Computed values

Calculations on NiCu₂ [Pnma] with r²SCAN yield an unscreened Drude plasma energy of 4.75 eV, a minimum unscreened ħω_p over polarizations of 4.26 eV, an energy of the lowest plasmon mode of 10.72 eV, a −ε′/ε″ (633 nm) of 0.50, an absorptance averaged over the solar spectrum in the opaque limit of 32 % and a visible transmittance T_vis at a film thickness of 10 nm of 25 %.
Calculations on Mg₂Ir₂Si₃ [C2/m] with r²SCAN yield an unscreened Drude plasma energy of 4.82 eV, a minimum unscreened ħω_p over polarizations of 3.64 eV, an energy of the lowest plasmon mode of 19.83 eV, a −ε′/ε″ (633 nm) of 0.04, an absorptance averaged over the solar spectrum in the opaque limit of 48 % and a visible transmittance T_vis at a film thickness of 10 nm of 40 %.
Calculations on ScMg₂In [Amm2] with r²SCAN yield an unscreened Drude plasma energy of 4.05 eV, a minimum unscreened ħω_p over polarizations of 3.64 eV, an energy of the lowest plasmon mode of 12.03 eV, a −ε′/ε″ (633 nm) of 0.32, an absorptance averaged over the solar spectrum in the opaque limit of 38 % and a visible transmittance T_vis at a film thickness of 10 nm of 25 %.
With r²SCAN, we obtain for ordered In₀.₂Ga₀.₆Al₀.₂ [C2/m] an unscreened Drude plasma energy of 7.31 eV, a minimum unscreened ħω_p over polarizations of 6.70 eV, an energy of the lowest plasmon mode of 13.14 eV, a −ε′/ε″ (633 nm) of 1.3, an absorptance averaged over the solar spectrum in the opaque limit of 15 % and a visible transmittance T_vis at a film thickness of 10 nm of 9 %.
With r²SCAN, we obtain for Ag₅TeO₄ [C2/m] an unscreened Drude plasma energy of 3.78 eV, a minimum unscreened ħω_p over polarizations of 1.61 eV, an energy of the lowest plasmon mode of 2.23 eV, an interband transition threshold of 1.80 eV, a transparency bandwidth above the plasmon resonance of 0.00 eV and an absorptance averaged over the solar spectrum in the opaque limit of 57 %.
Calculations on Rh₂TaIn [P4/mmm] with r²SCAN yield an unscreened Drude plasma energy of 5.36 eV, a minimum unscreened ħω_p over polarizations of 4.98 eV, an energy of the lowest plasmon mode of 12.11 eV, a −ε′/ε″ (633 nm) of 0.05, an absorptance averaged over the solar spectrum in the opaque limit of 41 % and a visible transmittance T_vis at a film thickness of 10 nm of 22 %.
With r²SCAN, we obtain for Ta₂MoB₆ [P6/mmm] an unscreened Drude plasma energy of 6.02 eV, a minimum unscreened ħω_p over polarizations of 5.82 eV, a −ε′/ε″ (633 nm) of 0.71, an absorptance averaged over the solar spectrum in the opaque limit of 24 %, a visible transmittance T_vis at a film thickness of 10 nm of 20 % and a spectral width of the hyperbolic regime of 0.00 eV.
Calculations on YbCd₂ [P6₃/mmc] with r²SCAN yield an unscreened Drude plasma energy of 3.70 eV, a minimum unscreened ħω_p over polarizations of 3.53 eV, an energy of the lowest plasmon mode of 11.01 eV, a −ε′/ε″ (633 nm) of 0.99, an absorptance averaged over the solar spectrum in the opaque limit of 28 % and a visible transmittance T_vis at a film thickness of 10 nm of 29 %.
With r²SCAN, we obtain for Sc₄SiSe₂S [P2/m] an unscreened Drude plasma energy of 3.98 eV, a minimum unscreened ħω_p over polarizations of 3.35 eV, an energy of the lowest plasmon mode of 18.22 eV, an absorptance averaged over the solar spectrum in the opaque limit of 57 %, a visible transmittance T_vis at a film thickness of 10 nm of 42 % and a spectral width of the hyperbolic regime of 0.00 eV.
Calculations on Li2Rh3B2 [Pbam] with r²SCAN yield an unscreened Drude plasma energy of 3.88 eV, a minimum unscreened ħω_p over polarizations of 3.52 eV, an energy of the lowest plasmon mode of 17.51 eV, an absorptance averaged over the solar spectrum in the opaque limit of 48 %, a visible transmittance T_vis at a film thickness of 10 nm of 28 % and a spectral width of the hyperbolic regime of 0.00 eV.
With r²SCAN, we obtain for Li₃AmP₂ [P-3m1] an unscreened Drude plasma energy of 2.50 eV, a minimum unscreened ħω_p over polarizations of 0.91 eV, an energy of the lowest plasmon mode of 15.72 eV, an absorptance averaged over the solar spectrum in the opaque limit of 68 %, a visible transmittance T_vis at a film thickness of 10 nm of 61 % and a spectral width of the hyperbolic regime of 0.25 eV.
Calculations on Ca5Ge5Si2 [C2/m] with r²SCAN yield an unscreened Drude plasma energy of 3.00 eV, a minimum unscreened ħω_p over polarizations of 1.91 eV, an energy of the lowest plasmon mode of 13.87 eV, an absorptance averaged over the solar spectrum in the opaque limit of 49 %, a visible transmittance T_vis at a film thickness of 10 nm of 24 % and a spectral width of the hyperbolic regime of 0.00 eV.
Calculations on ScTa₄Mn₅ [P4/mmm] with r²SCAN yield an unscreened Drude plasma energy of 3.63 eV, a minimum unscreened ħω_p over polarizations of 1.82 eV, an energy of the lowest plasmon mode of 20.50 eV, an absorptance averaged over the solar spectrum in the opaque limit of 44 %, a visible transmittance T_vis at a film thickness of 10 nm of 18 % and a spectral width of the hyperbolic regime of 0.00 eV.
Calculations on Y₂PdGe₃ [P6/mmm] with r²SCAN yield an unscreened Drude plasma energy of 3.29 eV, an energy of the lowest plasmon mode of 15.09 eV, an absorptance averaged over the solar spectrum in the opaque limit of 50 %, a visible transmittance T_vis at a film thickness of 10 nm of 21 %, a spectral width of the hyperbolic regime of 0.00 eV and a mean imaginary part of the interband dielectric function from 800 to 2500 nm of 17.
With r²SCAN, we obtain for Sc₂RuAu [P4/mmm] an unscreened Drude plasma energy of 5.55 eV, a minimum unscreened ħω_p over polarizations of 4.70 eV, an energy of the lowest plasmon mode of 11.80 eV, a −ε′/ε″ (633 nm) of 0.11, an absorptance averaged over the solar spectrum in the opaque limit of 41 % and a visible transmittance T_vis at a film thickness of 10 nm of 34 %.
With r²SCAN, we obtain for V₂AlN [P6₃/mmc] an unscreened Drude plasma energy of 2.65 eV, an energy of the lowest plasmon mode of 16.11 eV, an absorptance averaged over the solar spectrum in the opaque limit of 46 %, a visible transmittance T_vis at a film thickness of 10 nm of 24 % and a mean imaginary part of the interband dielectric function from 800 to 2500 nm of 33.
Calculations on BaRhAl₂ [Cmcm] with r²SCAN yield an unscreened Drude plasma energy of 3.67 eV, a minimum unscreened ħω_p over polarizations of 2.34 eV, an energy of the lowest plasmon mode of 11.46 eV, a −ε′/ε″ (633 nm) of 0.28, an absorptance averaged over the solar spectrum in the opaque limit of 42 % and a visible transmittance T_vis at a film thickness of 10 nm of 44 %.
Calculations on TmNi4In [F-43m] with r²SCAN yield an unscreened Drude plasma energy of 3.47 eV, an energy of the lowest plasmon mode of 14.36 eV, a −ε′/ε″ (633 nm) of 0.56, an absorptance averaged over the solar spectrum in the opaque limit of 39 %, a visible transmittance T_vis at a film thickness of 10 nm of 34 % and a mean imaginary part of the interband dielectric function from 800 to 2500 nm of 52.
Calculations on Ti6RhP2 [P-62m] with r²SCAN yield an unscreened Drude plasma energy of 3.20 eV, a minimum unscreened ħω_p over polarizations of 2.37 eV, an energy of the lowest plasmon mode of 9.62 eV, a −ε′/ε″ (633 nm) of 0.15, an absorptance averaged over the solar spectrum in the opaque limit of 40 % and a visible transmittance T_vis at a film thickness of 10 nm of 22 %.
Calculations on Zr₆RhP₂ [P-62m] with r²SCAN yield an unscreened Drude plasma energy of 3.27 eV, a minimum unscreened ħω_p over polarizations of 2.61 eV, an energy of the lowest plasmon mode of 17.79 eV, a −ε′/ε″ (633 nm) of 0.08, an absorptance averaged over the solar spectrum in the opaque limit of 41 % and a visible transmittance T_vis at a film thickness of 10 nm of 21 %.
With r²SCAN, we obtain for Y₄ZrCu₅ [P4/mmm] an unscreened Drude plasma energy of 4.20 eV, a minimum unscreened ħω_p over polarizations of 3.16 eV, an energy of the lowest plasmon mode of 12.32 eV, a −ε′/ε″ (633 nm) of 0.41, an absorptance averaged over the solar spectrum in the opaque limit of 40 % and a visible transmittance T_vis at a film thickness of 10 nm of 46 %.
With r²SCAN, we obtain for Ag₂Au₆Sn [C2/m] an unscreened Drude plasma energy of 6.40 eV, a minimum unscreened ħω_p over polarizations of 5.82 eV, a −ε′/ε″ (633 nm) of 1.4, an absorptance averaged over the solar spectrum in the opaque limit of 24 %, a visible transmittance T_vis at a film thickness of 10 nm of 33 % and a spectral width of the hyperbolic regime of 0.00 eV.
With r²SCAN, we obtain for Ca2Mg3Pd2 [C2/m] an unscreened Drude plasma energy of 5.05 eV, a minimum unscreened ħω_p over polarizations of 4.57 eV, an energy of the lowest plasmon mode of 8.78 eV, a −ε′/ε″ (633 nm) of 2.0, an absorptance averaged over the solar spectrum in the opaque limit of 25 % and a visible transmittance T_vis at a film thickness of 10 nm of 50 %.
Calculations on Rh2FeSb [I4/mmm] with r²SCAN yield an unscreened Drude plasma energy of 5.27 eV, a minimum unscreened ħω_p over polarizations of 4.65 eV, an absorptance averaged over the solar spectrum in the opaque limit of 44 %, a visible transmittance T_vis at a film thickness of 10 nm of 19 % and a mean imaginary part of the interband dielectric function from 800 to 2500 nm of 23.
Calculations on Ti₂PtC [R-3m] with r²SCAN yield an unscreened Drude plasma energy of 4.18 eV, a minimum unscreened ħω_p over polarizations of 2.20 eV, an energy of the lowest plasmon mode of 10.91 eV, an absorptance averaged over the solar spectrum in the opaque limit of 44 %, a visible transmittance T_vis at a film thickness of 10 nm of 27 % and a spectral width of the hyperbolic regime of 0.00 eV.
Calculations on Ti2Co2Zn [P4/mbm] with r²SCAN yield an unscreened Drude plasma energy of 2.88 eV, a minimum unscreened ħω_p over polarizations of 2.83 eV, an energy of the lowest plasmon mode of 14.86 eV, an absorptance averaged over the solar spectrum in the opaque limit of 42 %, a visible transmittance T_vis at a film thickness of 10 nm of 18 % and a spectral width of the hyperbolic regime of 0.00 eV.
Calculations on BaIrIn [C2/m] with r²SCAN yield an unscreened Drude plasma energy of 2.54 eV, a minimum unscreened ħω_p over polarizations of 1.77 eV, an energy of the lowest plasmon mode of 10.75 eV, an absorptance averaged over the solar spectrum in the opaque limit of 51 %, a visible transmittance T_vis at a film thickness of 10 nm of 40 % and a spectral width of the hyperbolic regime of 0.00 eV.
With r²SCAN, we obtain for HfIr₄Sn₆ [I-42m] an unscreened Drude plasma energy of 2.86 eV, a minimum unscreened ħω_p over polarizations of 2.47 eV, an energy of the lowest plasmon mode of 14.56 eV, an absorptance averaged over the solar spectrum in the opaque limit of 54 %, a visible transmittance T_vis at a film thickness of 10 nm of 33 % and a spectral width of the hyperbolic regime of 0.00 eV.
With r²SCAN, we obtain for CaLaNi₈C₂ [P6/mmm] an unscreened Drude plasma energy of 2.62 eV, a minimum unscreened ħω_p over polarizations of 2.22 eV, an energy of the lowest plasmon mode of 11.23 eV, an absorptance averaged over the solar spectrum in the opaque limit of 42 %, a visible transmittance T_vis at a film thickness of 10 nm of 22 % and a spectral width of the hyperbolic regime of 0.00 eV.
Calculations on Sr₂Mg₂Cu [C2/c] with r²SCAN yield an unscreened Drude plasma energy of 3.37 eV, a minimum unscreened ħω_p over polarizations of 2.73 eV, an energy of the lowest plasmon mode of 9.18 eV, a −ε′/ε″ (633 nm) of 1.1, an absorptance averaged over the solar spectrum in the opaque limit of 29 % and a visible transmittance T_vis at a film thickness of 10 nm of 43 %.
With r²SCAN, we obtain for NbAg4Zn5 [P4/mmm] an unscreened Drude plasma energy of 6.58 eV, a minimum unscreened ħω_p over polarizations of 5.55 eV, an energy of the lowest plasmon mode of 11.76 eV, a −ε′/ε″ (633 nm) of 0.45, an absorptance averaged over the solar spectrum in the opaque limit of 27 % and a visible transmittance T_vis at a film thickness of 10 nm of 23 %.
With r²SCAN, we obtain for PdCu₅Au₆ [Immm] an unscreened Drude plasma energy of 7.40 eV, a minimum unscreened ħω_p over polarizations of 7.16 eV, a −ε′/ε″ (633 nm) of 0.88, an absorptance averaged over the solar spectrum in the opaque limit of 26 %, a visible transmittance T_vis at a film thickness of 10 nm of 37 % and a spectral width of the hyperbolic regime of 0.00 eV.